First-principles data

alpha-alumina, tungsten interstitial, charge +2, spin 1, about S6 symmetry, nucleus: Al with 6 O at 1.78 to 2.18 Å, 2.31 Å from the atom with the most spin, mean of 2 alike by hybrid DFT (HSE06) (remark: the isotropic part lacks core polarization) => principal ²⁷Al hyperfine value (smallest in size) -21.2 MHz, principal ²⁷Al hyperfine value (middle in size) -22.5 MHz, principal ²⁷Al hyperfine value (largest in size) -22.5 MHz
wurtzite aluminum nitride (P6_3mc), germanium atom occupying an aluminum lattice site complexed with a magnesium atom occupying an aluminum lattice site, charge +1, spin 1/2, about Cs symmetry, nucleus: Al with 4 N at 1.89 Å, 2.86 Å from the atom with the most spin by hybrid DFT (HSE06) (remark: the isotropic part lacks core polarization) => principal ²⁷Al hyperfine value (smallest in size) 8.76 MHz, principal ²⁷Al hyperfine value (middle in size) 8.76 MHz, principal ²⁷Al hyperfine value (largest in size) 10.0 MHz